1. BiH$_{3}$O$_{12}$S$_{3}$ in P6$_{3}$: r²SCAN mean atoms-in-molecules (AIM) charge on Bi 2.30 e, mean atoms-in-molecules (AIM) charge on H 0.66 e, mean atoms-in-molecules (AIM) charge on S 4.08 e, mean atoms-in-molecules (AIM) charge on O -1.38 e
2. AlCu$_{2}$FeO$_{7}$Sr$_{2}$ in Ima2: r2SCAN+U mean atoms-in-molecules (AIM) charge on Sr 1.61 e, mean atoms-in-molecules (AIM) charge on Cu 1.11 e, mean atoms-in-molecules (AIM) charge on Fe 1.73 e, mean atoms-in-molecules (AIM) charge on Al 2.56 e, mean atoms-in-molecules (AIM) charge on O -1.39 e